{"compound": "C2/m β-Ga2O3 with 4.17% Ti-for-Ga substitution (1.6×10²¹ dopants per cm³)", "system": "ordered neutral dopants, site CN = 6 (O neighbors), undoped-host lattice (r2SCAN), site sym. m, w/o SOC", "method": "HSE06 on r2SCAN geometries", "remark": "not checked against measurements", "calculated mean energy of the majority-spin impurity band in the gap (above the valence band edge) [eV]": 3.05, "calculated bottom of the majority-spin impurity band in the gap (above the valence band edge) [eV]": 3.03, "calculated top of the majority-spin impurity band in the gap (above the valence band edge) [eV]": 3.08, "filling of the majority-spin impurity band in the gap [%]": 100, "share on Ti of the majority-spin impurity band in the gap [%]": 88, "share on Ti's neighbors of the majority-spin impurity band in the gap [%]": 6}
{"compound": "gas-phase reaction Al(Me-amd)I2 → Al(Me-amd)I + I", "system": "Me-amd: N,N'-dimethylacetamidinate", "method": "ωB97M-V//PBE0-D3(BJ)", "remark": "not checked against measurements", "reaction enthalpy at 298 K [kJ/mol]": 361.4}
{"compound": "diamond cubic elemental silicon", "system": "nearest-neighbor Au_Si–F_i pair, charge -1, spin 1/2, about Cs symmetry, nucleus: Si with 4 Si at 2.34 to 2.36 Å, 7.75 Å from the atom with the most spin, mean of 2 alike", "method": "HSE", "remark": "sensitive to the k-mesh; the isotropic part lacks core polarization", "isotropic ²⁹Si hyperfine coupling a [MHz]": -14.8, "axial ²⁹Si hyperfine coupling b (A∥ = a + 2b) [MHz]": -2.07}
{"compound": "2H-aluminium nitride", "system": "Mg_Al", "method": "HSE", "remark": "the host's gap may be too narrow; not checked against measurements", "transition level above valence band (0/-1) [eV]": 0.67, "transition level below conduction band (0/-1) [eV]": 4.92, "experimental value": "AlN (P63mc): defect level above the valence band 0.63 eV (for Mg, acceptor activation energy), defect level above the valence band 630 meV (for Mg, acceptor, activation energy)"}
{"compound": "low quartz (silicon(IV) oxide)", "system": "nearest-neighbor Ga_Si–N_O pair, charge 0, spin 1, about C1 symmetry, nucleus: Ga with 3 O at 1.76 to 1.77 Å and 1 N at 2.00 Å, part of the defect, 2.0 Å from the atom with the most spin", "method": "DD-PBE0 on HSE06 geometries", "remark": "the isotropic part lacks core polarization", "isotropic ⁶⁹Ga hyperfine coupling a [MHz]": -45.2, "axial ⁶⁹Ga hyperfine coupling b (A∥ = a + 2b) [MHz]": 1.06}
{"compound": "gaseous [Hf(OEt)4]2", "method": "PBE0-D3(BJ)", "shortest Hf-O distance (centre to ligand) [Å]": 1.927, "longest Hf-O distance (centre to ligand) [Å]": 2.194, "intrinsic atomic orbital charge on the central Hf [e]": 1.55, "Bader charge on the central Hf [e]": 2.71, "distance between the two central atoms [Å]": 3.544}
{"compound": "low-density amorphous structure of InGaZnO4 at 4.75 grams per cubic centimetre", "system": "O atom (bonded to 1 In, 1 Ga and 1 Zn; 2.78 Å from the defect) at an O vacancy holding one H (charge -1; as H on metal; the missing O was bonded to 2 In and 1 Ga; nearest metals Ga at 1.9 Å, In at 2.0 Å, In at 3.1 Å, Zn at 3.1 Å and In at 3.8 Å)", "method": "HSE06 on r2SCAN geometries", "remark": "such values missed their lab check; a learned potential made the glass; it may ionize in a larger cell; metals trap two of the electrons, and in HSE06 such forms are almost never as stable as charge +1", "quadrupole coupling C_Q of ¹⁷O [MHz]": 5.49}
{"compound": "C adatom on the Al-terminated (110) surface of γ-TiAl", "method": "r2SCAN+rVV10//rev-vdW-DF2", "remark": "the same calculation in rev-vdW-DF2 missed its lab check; the slab's lower magnetic state isn't used", "formation energy (against CH4(g) and H2(g)) [eV]": 1.34}
{"compound": "gas-phase dissociative ionization e⁻ + Co(EtCp)H → Co(EtCp)⁺ + H + 2 e⁻", "method": "r2SCAN-D4//ωB97X-D3(BJ)", "remark": "not checked against measurements", "thermochemical threshold energy at 0 K [eV]": 9.51}
{"compound": "BH2OC(CH3)(CHC(CH3)(O)) adsorbed on Ru(0001)", "method": "detailed balance with unit sticking on rev-vdW-DF2", "remark": "this method missed its lab check on binding energies", "log10 of the desorption rate constant in s⁻¹ (200 °C)": -10.3, "log10 of the desorption rate constant in s⁻¹ (300 °C)": -5.0, "log10 of the desorption rate constant in s⁻¹ (400 °C)": -1.4}
{"compound": "baddeleyite-type hafnium(IV) oxide", "system": "nearest-neighbor N_O–V_O pair, ground-state structure at each charge state q", "method": "DD-r2SCAN", "remark": "not checked against measurements", "relaxation volume (charge +1, Fermi level at the valence band top) [Å³]": 0.8, "relaxation volume (charge +1, Fermi level at the conduction band bottom) [Å³]": 2.1, "slope of the formation energy with tensile biaxial strain in the (001) plane (charge +1, Fermi level at the valence band top) [meV/%]": 19, "slope of the formation energy with tensile strain under uniaxial stress along [100] (charge +1, Fermi level at the valence band top) [meV/%]": 14}
{"compound": "three-step thermal ALD of Mo on Mo(110) with the pulse sequence MoCp(C3H5)(CO)2–O2–CH3OH", "system": "doses: 10 Pa for 2 s then 100 Pa for 10 s then 100 Pa for 10 s, with 5 s purges", "method": "a mean-field microkinetic model on optB88-vdW//rev-vdW-DF2 (worse than guessing on published processes)", "remark": "this model missed its lab check; the precursor already loosens a ligand as it lands; the model has no sink for the precursor's carbon, so any that stays limits growth; saturation is unsure, as dense layers rebuild the surface; self-limited growth", "net Mo growth per cycle (400 °C) [atoms/nm²]": 0.22}
{"compound": "the gas-phase reaction Co(EtCp)2 → Co + [CH3][CH2][C]1[CH][CH][CH]([CH]2[CH][CH][CH][C]2[CH2][CH3])[CH]1", "method": "ωB97M(2)//PBE0-D3(BJ)", "remark": "the same calculation in ωB97M-V missed its lab check on main-group barriers; the saddle lies below the separated products; a ground state's spin is unsure; a bond opens before this saddle, over an unknown barrier; the products need a change of spin", "activation enthalpy at 298 K (one step) [kJ/mol]": 316.4}
{"compound": "gas-phase dissociative ionization e⁻ + OsMe2 → OsMe⁺ + CH3 + 2 e⁻", "method": "PBE0-D3(BJ)//ωB97X-D3(BJ)", "remark": "not checked against measurements", "thermochemical threshold energy at 0 K [eV]": 10.42}
{"compound": "hafnium(III) nitride (HfN)", "space_group": "Fm-3m", "system": "randomly distributed H_N substitutional defects, concentration 24% on the nitrogen sublattice, 12.0 per 100 sites overall", "method": "GGA-PBEsol", "shortest distance from H to the nearest H [Å]": 3.13, "shortest distance from H to the nearest N [Å]": 3.09, "shortest distance from H to the nearest Hf [Å]": 2.15, "shortest distance from N to the nearest N [Å]": 3.09, "shortest distance from N to the nearest Hf [Å]": 2.17, "shortest distance from Hf to the nearest Hf [Å]": 3.07}
{"compound": "gas-phase reaction SnH3Ph → SnH2 + C6H6", "method": "CCSD(T)//PBE0-D3(BJ)", "remark": "not checked against measurements", "activation enthalpy at 298 K (one step) [kJ/mol]": 210.0}